Computed values

Within RPBE//rev-vdW-DF2, *Al(CH3)ClF → *Al(CH3)Cl + *F on the Al/Rh-terminated RhAl(110) facet (remark: this method puts whole depositions too far uphill) is found to have a reaction energy with each species adsorbed separately of 0.54 eV.
Cl adatom overlayer on Al/Ir-terminated IrAl(110) (1.02 nm² cell) was studied in rev-vdW-DF2 (remark: not checked against measurements; the surface itself rearranges), where its average formation energy per adsorbate at a coverage of 9.8 nm⁻², relative to gas-phase Cl2 equals -1.68 eV.
Si-O bond breaking by HCl in the water-solvated Si(CH3)(OH)2-OSiH3 cluster model of a low-permittivity organosilicate (3 further explicit waters, etchant at 1 mol/L, its parts already together, associative path) was studied in ωB97M-V/SMD//B3LYP-D4 (remark: this method missed its lab check; the change with temperature is unreliable), where its ΔG‡(80 °C, largest rise from reactants or any earlier minimum) equals 93.0 kJ mol⁻¹ and its common logarithm of the transition-state theory (TST) rate per bond per second with 1 molar pre-associated etchant at 80 °C equals -0.9.
Within transition-state theory on rev-vdW-DF2//r2SCAN+rVV10 (no better than guessing on published processes), the initial uptake of tetrakis(ethylmethylamido)hafnium after the inhibitor (dimethylamino)trimethylsilane (100 Pa; a layer with a one-molecule gap in each cell wherever it stays) on bare W(110) vs. a-SiO2 (4.1 OH/nm²) (precursor at 10 Pa) (remark: this method missed its lab check on sticking probabilities; first steps on ideal surfaces, not a film's selectivity; one patch of a glass that a learned potential made; the slab has a lower form; this approach missed its lab check on selectivity; uptake on SiO2 is rough) is found to have a log10 uptake rate on W(110) minus log10 uptake rate on SiO2 at 150 °C of 10.1 and a log10 uptake rate on W(110) minus log10 uptake rate on SiO2 at 250 °C of 10.4.
a single H2O molecule on a pristine freestanding hexagonal SiO2 bilayer was studied in r2SCAN+rVV10 (remark: r2SCAN+rVV10 missed its lab check on the few such cases measured), where its potential energy at the permeation saddle point relative to infinite gas–sheet separation equals 0.074 eV, its adsorption energy E_ads in the physisorbed state (negative when bound) equals -0.201 eV, its potential energy at the intrapore minimum (free-gas limit taken as zero) equals -0.41 eV, its permeation barrier height E(TS) − E(physisorbed) equals 0.275 eV and its height of the highest peak of the crossing energy profile above the well within the opening equals 0.48 eV.
the gas-phase reaction RhF6 → RhF5 + F was studied in r2SCAN-D4//PBE0-D3(BJ) (remark: not checked against measurements), where its molar reaction enthalpy at 298 K equals 269.2 kJ mol⁻¹.
Within r²SCAN, an In atom (bonded to 6 O; 3.23 Å from the defect) at an O vacancy holding one H (charge -1; as H on metal; the missing O was bonded to 4 In; nearest metals Ga at 1.7 Å, In at 1.7 Å, In at 1.8 Å, In at 3.2 Å and Zn at 3.6 Å) in amorphous indium gallium zinc oxide with an atomic ratio of In:Ga:Zn = 4:1:1 (remark: such values missed their lab check, which had only other elements; a learned potential made the glass; it may ionize in a larger cell; metals trap two of the electrons, and in HSE06 such forms are almost never as stable as charge +1) is found to have a C_Q(¹¹⁵In) of -184 MHz and an EFG tensor asymmetry of 0.40.
Within r²SCAN, an O atom (bonded to 3 In and 1 Zn; 2.70 Å from the defect) at interstitial H (charge -1; as H on metal; nearest metals Zn at 1.6 Å, Zn at 1.9 Å, Zn at 2.1 Å, Zn at 2.3 Å and Zn at 3.0 Å) in amorphous indium gallium zinc oxide with an atomic ratio of In:Ga:Zn = 2:1:3 (remark: such values missed their lab check; a learned potential made the glass; usually not the lowest form at this charge) is found to have a ¹⁷O C_Q of 1.69 MHz and an EFG tensor asymmetry of 0.44.